Ti3S2SeTe3 (space group R3, rhombohedral)
functional: HSE06+D3(BJ)
calculated energy gap: 0.00 eV